When the reaction O-H* + Hf(OMe)4 → O-Hf(OMe)3* + MeOH (first ligand exchange) on hydroxylated α-cristobalite SiO₂(101) with 4.9 single silanols per nm² (1.63 nm² cell) is calculated with r2SCAN+rVV10, the Hf-O bond length of the newly formed bond in the product is 1.95 Å.
When the reaction O-H* + HfCl4 → O-HfCl3* + HCl (first ligand exchange) on hydroxylated monoclinic ZrO₂(001) surface with a bridging OH density of 7.5 nm⁻² (1.07 nm² cell) is calculated with r2SCAN+rVV10, the Hf-O bond length of the newly formed bond in the product is 1.97 Å.
We ran r2SCAN+rVV10 on the reaction O-H* + Hf(NEtMe)4 → O-Hf(NEtMe)3* + HNEtMe (Hf(NEtMe)4 = tetrakis(ethylmethylamido)hafnium) on Cu2O(100) with 5.6 bridging OH per nm² (a model of copper's native oxide) (1.43 nm² cell) and found that its length of the new Hf-O bond in the product is 1.97 Å.
When the reaction O-HfCl3* + H2O → O-HfCl2(OH)* + HCl (co-reactant's ligand exchange; following O-H* + HfCl4 → O-HfCl3* + HCl; the grafted Hf is bonded to two O and one OH of the surface; one surface proton has also moved) on hydroxylated monoclinic HfO₂(001) surface with a bridging OH density of 7.6 nm⁻² (1.06 nm² cell) is calculated with r2SCAN+rVV10, the Hf-O bond length of the newly formed bond in the product is 1.91 Å.
We ran r2SCAN+rVV10 on the reaction Hf(MeCp)2Me(OMe) → Hf(MeCp)2(OMe)* + Me* (Hf(MeCp)2Me(OMe) = methoxo(methyl)bis(methylcyclopentadienyl)hafnium) on amorphous MoO₃ with an OH density of 4.1 nm⁻², as a model of native Mo oxide (1.46 nm² cell) (remark: one patch of a glass that a learned potential made) and found that its length of the new Hf-O bond in the product is 2.09 Å and its length of the new C-Mo bond in the product is 2.16 Å.
When the reaction Hf(OtBu)4 → Hf(OtBu)3* + OtBu* (Hf(OtBu)4 = tetrakis(tert-butoxo)hafnium) on amorphous Ta2O5 with 4.7 OH per nm² (1.27 nm² cell) is calculated with r2SCAN+rVV10 (remark: one patch of a glass that a learned potential made; the slab has a lower form), the length of the new Hf-O bond in the product is 2.32 Å and the length of the new O-Ta bond in the product is 1.88 Å.
When the reaction O-H* + HfCp(OMe)3 → O-Hf(C5H5)(OMe)2* + MeOH (HfCp(OMe)3 = (cyclopentadienyl)trimethoxohafnium) on wurtzite CoO(0001) with 5.7 bridging OH per nm² (a model of cobalt's native oxide) (1.40 nm² cell) is calculated with r2SCAN+rVV10, the length of the new Hf-O bond in the product is 1.94 Å.
When the reaction O-H* + Hf(NEtMe)4 → O-Hf(NEtMe)3* + HNEtMe (first ligand exchange) on La₂O₃ (0001) (hexagonal, hydroxylated, 10.0 OH/nm²) (1.20 nm² cell) is calculated with r2SCAN+rVV10, the Hf-O bond length of the newly formed bond in the product is 2.19 Å.
We ran r2SCAN+rVV10 on the reaction O-H* + HfCl4 → O-HfCl3* + HCl (first ligand exchange) on hydroxylated MgO(111), with 13.1 bridging OH per nm² (0.91 nm² cell) and found that its Hf-O bond length of the newly formed bond in the product is 2.25 Å.
We ran r2SCAN+rVV10 on the reaction O-H* + HfCp2Cl2 → O-Hf(C5H5)Cl2* + CpH (HfCp2Cl2 = dichlorobis(cyclopentadienyl)hafnium) on β-phase Si₃N₄(0001) covered by 6.0 OH and 6.0 NH per nm² (1.50 nm² cell) (remark: the slab has a lower form) and found that its length of the new Hf-O bond in the product is 1.92 Å.
We ran r2SCAN+rVV10 on the reaction O-H* + Hf(NMe2)4 → O-Hf(NMe2)3* + HNMe2 (Hf(NMe2)4 = tetrakis(dimethylamido)hafnium) on (0001)-oriented wurtzite ZnO with a hydroxyl-terminated surface carrying 5.6 bridged OH groups/nm² (1.08 nm² cell) (remark: the polar slab has an unscreened field) and found that its length of the new Hf-O bond in the product is 1.88 Å.
When the reaction O-H* + Hf(OtBu)4 → O-Hf(OtBu)3* + tBuOH (Hf(OtBu)4 = tetrakis(tert-butoxo)hafnium) on a-TiO₂ (4.1 OH/nm²) (1.46 nm² cell) is calculated with r2SCAN+rVV10 (remark: one patch of a glass that a learned potential made; the path is probably at a poor site), the length of the new Hf-O bond in the product is 2.23 Å.
We ran r2SCAN+rVV10 on the reaction O-H* + O-Hf(NEtMe)3* → (O)2Hf(NEtMe)2* + HNEtMe (later ligand exchange; following O-H* + Hf(NEtMe)4 → O-Hf(NEtMe)3* + HNEtMe; the grafted Hf is bonded to one O of the surface) on Si(100)-(2×1), with one OH and one H on each dimer, and every OH on the same side of the row (1.18 nm² cell) (remark: may be largely strain) and found that its Hf-O bond length of the newly formed bond in the product is 1.98 Å.
We ran r2SCAN+rVV10 on the reaction HfCp2Me2 → Hf(C5H5)2Me* + Me* (HfCp2Me2 = bis(cyclopentadienyl)dimethylhafnium) on amorphous WO3 with 4.1 OH per nm² (a model of tungsten's native oxide) (1.46 nm² cell) (remark: one patch of a glass that a learned potential made) and found that its length of the new Hf-O bond in the product is 2.06 Å and its length of the new C-W bond in the product is 2.17 Å.
We ran r2SCAN+rVV10 on the reaction Hf(OiPr)4 → Hf(OiPr)3* + OiPr* (Hf(OiPr)4 = tetraisopropoxohafnium) on a-Al₂O₃ (7.2 OH/nm²) (2.22 nm² cell) (remark: one patch of a glass that a learned potential made; other bonds change too; the slab has a lower form) and found that its length of the new Hf-O bond in the product is 2.25 Å and its length of the new O-Al bond in the product is 1.74 Å.